Calculated properties

Within HSE06, F on Se's site in OsSbSe (P21/c) is found to have a (+/-) charge transition level above the VBM of 0.77 eV and a (+/-) charge transition level below the CBM of 1.02 eV.

F on O's site next to a vacancy of Ge in α-quartz GeO2 (P3121) was studied in HSE06 (remark: F_O–v_Ge(+1) can rearrange into a lower defect; F_O–v_Ge can rearrange into a lower defect), where its (+/0) charge transition level above the VBM equals 2.77 eV and its (+/0) charge transition level below the CBM equals 2.69 eV.

Within r2SCAN, the (O_Se + Cl_Se) complex in 2H-tungsten(IV) selenide is found to have a (+/0) charge transition level above the VBM of 0.96 eV.

The point defect Li_Sr in monoclinic Al₂P₄Sr₃ (C2/c) (site multiplicity 4, Wyckoff letter e, coordinates 0 0.1 0.25) was studied in HSE06, where its (+/-) charge transition level above the VBM equals 0.44 eV and its (+/-) charge transition level below the CBM equals 1.54 eV.

The point defect Siᵢ in HP2-silicon(IV) sulfide (P2₁/c) was studied in r²SCAN with HSE06 band edges, where its (-/2-) charge transition level above the VBM equals 3.24 eV and its (-/2-) charge transition level below the CBM equals 0.62 eV.

Within HSE06, the point defect Ge_P in monoclinic Ba₃P₄Sn₂ (P2₁/c) (site multiplicity 4, Wyckoff letter e, coordinates 0.47 0.07 0.28) is found to have a (+/0) charge transition level above the VBM of 0.06 eV, a (+/0) charge transition level below the CBM of 1.28 eV, a (0/-) charge transition level above the VBM of 0.59 eV and a (0/-) charge transition level below the CBM of 0.75 eV.

The point defect Cuᵢ in orthorhombic SiO₂ (silicon dioxide) (C222₁) was studied in HSE06, where its (2+/+) charge transition level above the VBM equals 1.09 eV, its (2+/+) charge transition level below the CBM equals 6.40 eV, its (+/0) charge transition level above the VBM equals 5.42 eV, its (+/0) charge transition level below the CBM equals 2.07 eV, its (0/-) charge transition level above the VBM equals 6.21 eV and its (0/-) charge transition level below the CBM equals 1.28 eV.

The point defect Mn_Mo in monoclinic ClDyMoO₄ (C2/m) was studied in r²SCAN with HSE06 band edges (remark: further charges may be stable; 4f levels left out), where its (+/0) charge transition level above the VBM equals 0.76 eV, its (+/0) charge transition level below the CBM equals 3.04 eV, its (0/-) charge transition level above the VBM equals 1.61 eV, its (0/-) charge transition level below the CBM equals 2.19 eV, its (-/2-) charge transition level above the VBM equals 3.41 eV and its (-/2-) charge transition level below the CBM equals 0.39 eV.

Within HSE06, the point defect Si_Be in tetragonal As₄BeSi₂Zn (I4̄) (remark: further charges may be stable) is found to have a (2+/+) charge transition level above the VBM of 1.21 eV, a (2+/+) charge transition level below the CBM of 0.55 eV, a (+/0) charge transition level above the VBM of 1.42 eV and a (+/0) charge transition level below the CBM of 0.34 eV.

Within HSE06, the point defect P_Si in Si (elemental silicon) (remark: further charges may be stable) is found to have a (+/0) charge transition level above the VBM of 1.12 eV and a (+/0) charge transition level below the CBM of 0.03 eV. In experiments on Si (Fd-3m), the defect level above the valence band is 1.056 eV (for P, donor) and the defect level below the conduction band is 45.3 meV (for P, substitutional donor, +/0).

Zr on Lu's site in LuBiO3 (C2/c) (site 4c at 0.25 0.25 0) was studied in r²SCAN with HSE06 band edges, where its (+/0) charge transition level above the VBM equals 3.26 eV and its (+/0) charge transition level below the CBM equals 0.84 eV.

Within r²SCAN with HSE06 band edges, C on N's site in YSc2N3 (P-3m1) (site 1b at 0 0 0.5) is found to have a (0/-) charge transition level above the VBM of 0.47 eV and a (0/-) charge transition level below the CBM of 0.45 eV.